DFT results

At the PBE level, the (010) face of Al₃PAsSb (space group Imm2) (thickness t = 4.1 Å) shows a surface energy γ of 0.54 J/m². At the WC level, the (111) surface of Li2O (space group Fm-3m) (7.9 Å film) (remark: doubtful: it includes the strain energy of another functional's geometry) shows a surface energy γ of 0.59 J/m². At the PBE level, the (112̄0) face of Sn₃Se₂Te (space group P3̄m1) (thickness t = 8.7 Å) shows a VBM depth below vacuum of 4.63 eV. Measurements on PbF2 (Fm-3m) find a formation enthalpy of -161.6 kcal/mol (β, 298 K). At the SevenNet-0 (machine-learned potential) level, lead difluoride (PbF₂) (space group Fm3̄m) shows a ΔHf of -2.37 eV per atom. According to LDA, In₁₆Se₅S₇ (space group Pm) has an atomic volume of 24.8 Å^3/atom. According to SCAN, Sc3AlN4 (space group R-3m) (remark: doubtful: it includes the strain energy of another functional's geometry) has a ΔHf of -1.99 eV per atom. At the PBEsol level, the (110) face of NaAgO (space group I4/mmm) (thickness t = 6.6 Å) shows a conduction band minimum below the vacuum level of 2.43 eV. According to SevenNet-l3i5 (machine-learned potential), Hg₂ZnCdTe₄ (space group I4̄2m) has a polycrystalline shear modulus in the Voigt-Reuss-Hill approximation of 13.55 GPa, an E_Hill of 36.10 GPa, an ω_max(Γ) of the simulation cell of 162.4 cm-1, an excess enthalpy over a mechanical mixture of P4̄m2 HgZnTe₂ and P4̄m2 HgCdTe₂ of -0.534 meV atom⁻¹, a νH of 0.332 and a speed of sound (longitudinal, polycrystalline) of 2.882 km/s. According to PET-OMAD-S (machine-learned potential), Ga₃PAsSb (space group Cm) has an atomic volume of 23.5 Å^3/atom. Experiment gives Sb2Se3 (Pnma) an electron affinity of 4.15 eV. At the PBE0@PBE level, a sheet of Sb2Se3 (space group Pnma) (2 layers) shows a conduction band minimum below the vacuum level of 3.77 eV. According to r²SCAN, a Zn dopant on an Al site in Nb₆AlSiC₄ (space group P6̄m2) (1 of 4 replaced) has a DOS within ~0.4 eV of EF of 0.353 states/eV per atom. According to HSE06@PBE, the (101̄0) face of AlIn₅N₆ (space group P31m) (thickness t = 10.5 Å) has a theoretical direct gap Eg,dir of 1.340 eV. According to r²SCAN, a free-standing 2D crystal of chromic chloride (CrCl₃) has a maximum site-projected spin moment of 2.761 μB. Measurements on ZrO2 (phase not stated) find an electron affinity of 2.07 eV. At the BLYP level, the (100) surface of ZrO2 (space group P42/nmc) (9.0 Å film) shows a conduction band minimum below the vacuum level of 2.07 eV. At the revPBE+D3(BJ) level, the (11-20) surface of ZnSiN2 (space group R-3m) (5.7 Å film) shows a conduction band minimum below the vacuum level of 3.67 eV. At the LDA level, PbAs₂Se₂Te₂ (space group R3̄m) (remark: doubtful: the gap is so narrow that the bands may be crossed or inverted) shows a theoretical direct gap Eg,dir of 0.125 eV. At the PBE level, Al₄Ta₃NbO₁₆ (space group Immm) (remark: doubtful: it includes the strain energy of another functional's geometry) shows a ΔHf of -2.87 eV per atom. According to RPBE, Pb₂LaPO₆ (space group Fm3̄m) has a ΔHf of -1.73 eV per atom. At the PBE+D3(BJ) level, a sheet of Al2SeS (space group R3m) (4 layers) (remark: doubtful) shows a VBM depth below vacuum of 5.52 eV. At the PBE level, Al₄MgZnO₈ (space group F4̄3m) shows an atomic volume of 9.7 Å^3/atom. According to LDA, a neutral Ge vacancy (site 1 of 4) in Ge2SiN4 (space group Pm) (42-atom cell) has a total spin moment ms of the cell of 4 μB and a maximum site-projected spin moment of 0.999 μB. According to PBEsol, an Ag dopant on a Cd site in MgCdSn₂P₄ (space group I4̄) (1 of 4 replaced) has an a-axis length of 5.851 angstrom, a unit cell dimension c of 11.56 angstrom, an average distance from the dopant site to its 4 nearest neighbors of 2.464 angstrom and a change in average atomic volume of -0.807 %. According to PBE, costibite (cobalt sulfoantimonide) (remark: doubtful) has a DOS within ~0.2 eV of EF of 0.203 states/eV per atom. According to AM05, HfTiV2O8 (space group P1) (remark: doubtful: it includes the strain energy of another functional's geometry) has a ΔHf of -2.72 eV per atom. At the PBEsol level, a F dopant on an O site (site 5 of 6) in HfTi₃O₈ (space group Amm2) (12.5% F doping) shows a total spin moment ms of the cell of 1 μB and a maximum site-projected spin moment of 0.329 μB. At the PBEsol level, the (100) surface of Pb2SeTe (space group C2/m) (7.2 Å film) shows a surface energy γ of 0.45 J/m². According to PBE, a neutral Si-site vacancy in wurtzite carborundum (36-atom simulation cell, Si-rich chemical potentials) has a formation energy E_f of 7.50 eV. According to r²SCAN, Cd₂HgS₂Te (space group P3m1) has an atomic volume of 28.8 Å^3/atom. According to r²SCAN, bismuth iron oxide (BiFeO₃) (space group R3c) (remark: not the ground state) has a theoretical Eg of 0.00 eV. At the PET-OMat-S+D3(BJ) (machine-learned potential) level, Ga₂TeS (space group P6̄m2) shows a stiffness matrix element C44 of 11.52 GPa and a νH of 0.202. According to PBEsol, Sn₂ZrGeSi₄O₁₆ (space group Fmmm) has an effective mass of electrons of 0.33 m₀. According to PBE, Fe₃Co₂NiSn₆ (space group Cmmm) has a DOS within ~0.4 eV of EF of 0.726 states/eV per atom, a degree of spin polarisation around EF of -9.58 %, a maximum site-projected spin moment of 2.192 μB and an excess enthalpy over a mechanical mixture of P6/mmm FeCoSn₂ and P6/mmm FeNiSn₂ of -2.682 meV atom⁻¹.